DFT results

monoclinic HfO2, interstitial hydrogen complexed with a substitutional scandium impurity at the hafnium site, charge -1, spin 1/2, about C1 symmetry, nucleus: Hf with 7 O at 2.04 to 2.26 Å, 5.79 Å from the atom with the most spin by r2SCAN on HSE06 geometries (remark: hardly checked against measurements for such a metal; this charge is never the stable one; the orbital term is left out, and may be large; the isotropic part lacks core polarization) -> isotropic component of the ¹⁷⁷Hf hyperfine tensor 20.8 MHz, dipolar ¹⁷⁷Hf hyperfine coupling constant T (A∥ = a_iso + 2T) -0.46 MHz